First-principles data

When Eu3Ga2P4 [#15] is calculated with r2SCAN, the elastic modulus c46 is -1.4 GPa.

We ran HSE06 on KPdCl3 [#12] and found that its calculated smallest direct band-gap energy Eg,dir is 3.13 eV and its calculated band gap in the presence of spin-orbit coupling is 3.04 eV.

When SrMg2O3 [Immm] is calculated with r2SCAN, the Pugh's ductility index (B/G) is 1.62, the longitudinal sound velocity is 7.33 km s⁻¹, the vt is 4.27 km s⁻¹, the mean sound velocity vm is 4.74 km s⁻¹, the Debye temperature θD is 612 K and the κL,min is 1.7 W m-1 K-1.

We ran r2SCAN on Rh2MnAl [#123] and found that its interband ε2 averaged over 800–2500 nm is 25.

We ran r2SCAN on Nb4VW3 [Pmmm] and found that its 4d-projected electron count per Nb site in the occupied bands is 4.3, its occupied Nb 4d band centre relative to EF is -2.10 eV, its 3d-projected electron count per V site in the occupied bands is 3.8, its occupied V 3d band centre relative to EF is -1.47 eV, its 5d-projected electron count per W site in the occupied bands is 5.0 and its occupied W 5d band centre relative to EF is -2.02 eV.

When Y2W2O9 [#60] is calculated with HSE06, the calculated VBM–CBM gap is 3.76 eV.

We ran r2SCAN+rVV10 shifted to the HSE06 gap on KUH2Cl8 [P-1] and found that its photon energy at which the direct absorption coefficient reaches 1 μm⁻¹ is 4.88 eV, its calculated offset of the absorption onset above the band gap is 1.14 eV, its photon energy at which the direct absorption coefficient reaches 10 μm⁻¹ is 5.12 eV, its direct absorption coefficient at 589 nm is 0.00 per μm and its photovoltaic efficiency limit of a 0.5 μm film from direct optical transitions is 0.0 %.

We ran r2SCAN+rVV10 on Ba3Pd2Sb4 [C2/m] and found that its shear elastic modulus is 22.3 GPa, its elastic modulus is 58.1 GPa, its Poisson coefficient is 0.30, its crystal density is 6.79 g/cm^3, its hydrostatic bulk modulus is 48.0 GPa and its universal anisotropy index A^U is 0.51.

We ran r2SCAN on Ba3SrP2N6 [P-3m1] and found that its electron band mass is 0.45 mₑ.

When Pd6SnTeS [#107] is calculated with r2SCAN, the 4d-projected electron count per Pd site in the occupied bands is 9.3, the occupied Pd 4d band centre relative to EF is -3.14 eV, the 5s-projected electron count per Sn site in the occupied bands is 1.4, the occupied Sn 5s band centre relative to EF is -8.14 eV, the 5p-projected electron count per Sn site in the occupied bands is 2.5 and the occupied Sn 5p band centre relative to EF is -4.50 eV.

We ran r2SCAN shifted to the HSE06 gap on Sr3GaHO4 [#140] and found that its static index of refraction (electronic only) is 1.86, its high-frequency relative permittivity is 3.44, its refractive index at 589 nm is 1.89, its birefringence in the long-wavelength limit is 0.012, its birefringence at 589 nm is 0.013 and its νd is 40.

We ran r2SCAN+U+rVV10 on vanadyl molybdate [#8] and found that its n-type DOS effective mass is 6.6 mₑ, its 300 K effective density of conduction-band states NC is 4.2e+20 cm^-3, its CB1–CB2 separation within the CBM spin channel is 0.28 eV, its energy distance to the bottom of the conduction band of opposite spin is 0.30 eV, its effective mass of holes is 2.8 mₑ and its hole density-of-states effective mass is 4.0 mₑ.

We ran r2SCAN on Y2Pd2Zn3 [#12] and found that its ρλ product along the least favorable axis is 22.9 ×10⁻¹⁶ Ω m².

We ran r2SCAN on Ba7Sc6Al2O19 [#194] and found that its electron band mass is 1.20 mₑ.

We ran r2SCAN on Pt3Zn10 [Cm] and found that its NN Pt–Zn separation is 2.53 Å and its first-neighbor distance r(Zn–Zn) is 2.54 Å.

We ran r2SCAN+U on MgCoCm2O6 [#14] and found that its total magnetization is 0.00 μB per formula unit.